First-principles data

- TlO(OH) (R3m, No. 160): r2SCAN+rVV10 K0 84 GPa
- Ca2MgMoO6 (P21/c, No. 14): r2SCAN mass density 4.29 g/cm3, energy above the convex hull of competing phases 0 meV per atom, cohesive energy per atom 5.74 eV per atom